Simulation summary

At the rev-vdW-DF2 level, subsurface F interstitial at the Si-terminated Mo$_3$Si(110) surface (F coverage 10.3 atoms/nm² (7 per cell), most weakly bound atom at its most stable site 2.15–4.3 Å below the surface, the rest staying adsorbed) shows a F z-coordinate relative to the top atoms of the clean slab (positive towards vacuum) of -3.45 Å, a minimum F–Si interatomic distance of 1.88 Å, a minimum F–Mo interatomic distance of 2.08 Å, a d(F–F) to the nearest other atom of the adlayer of 5.38 Å and a partial charge on F from Bader analysis of -0.91 e. At the rev-vdW-DF2 level, F_ad on the (111) face of Pd (F coverage 5.0 atoms/nm² (3 per cell), most weakly bound adatom at its most stable site, the rest staying adsorbed) shows a F z-coordinate relative to the top atoms of the clean slab (positive towards vacuum) of 1.53 Å, a minimum F–Pd interatomic distance of 2.25 Å, a d(F–F) to the nearest other atom of the adlayer of 4.79 Å and a partial charge on F from Bader analysis of -0.58 e. At the rev-vdW-DF2 level, subsurface F interstitial in Al-terminated γ-TiAl(110) (indices of the four-atom cell, the most weakly bound atom of an adsorbed layer of 4.4 F atoms/nm² (3 per cell), with the others left on the surface, most stable site up to 2.15 Å deep) shows a F z-coordinate relative to the top atoms of the clean slab (positive towards vacuum) of -2.48 Å, a minimum F–Al interatomic distance of 1.82 Å, a minimum F–Ti interatomic distance of 2.16 Å, a d(F–F) to the nearest other atom of the adlayer of 2.64 Å and a partial charge on F from Bader analysis of -0.98 e. At the rev-vdW-DF2 level, fluorine interstitial in the subsurface region of Mo(111) (1.9 F/nm², most stable site at depth ≤ 2.15 Å) shows a F z-coordinate relative to the top atoms of the clean slab (positive towards vacuum) of -2.37 Å, a minimum F–Mo interatomic distance of 2.13 Å and a partial charge on F from Bader analysis of -0.81 e. At the rev-vdW-DF2 level, the saddle-point configuration for an inward F hop at the Si-terminated TaSi$_2$(10$\bar{1}$2) surface (most weakly bound F adatom at a coverage of 9.8 atoms/nm² (10 per cell), the rest remaining adsorbed, between its most stable surface site and its most stable subsurface site within 2.15 Å of the surface) (remark: the layer reconstructs the surface, and other reconstructions may be lower; the saddle leads to a state with another adatom moved) shows a F z-coordinate relative to the top atoms of the clean slab (positive towards vacuum) of -1.92 Å, a minimum F–Si interatomic distance of 1.77 Å, a minimum F–Ta interatomic distance of 2.05 Å, a d(F–F) to the nearest other atom of the adlayer of 3.96 Å and a partial charge on F from Bader analysis of -0.94 e. According to rev-vdW-DF2, an adsorbed F atom on NiAl(110) with mixed Al–Ni termination (F coverage 5.7 atoms/nm² (4 per cell), most weakly bound adatom at its most stable site, the rest staying adsorbed) has a F z-coordinate relative to the top atoms of the clean slab (positive towards vacuum) of 1.91 Å, a minimum F–Al interatomic distance of 1.70 Å, a d(F–F) to the nearest other atom of the adlayer of 4.16 Å and a partial charge on F from Bader analysis of -0.85 e.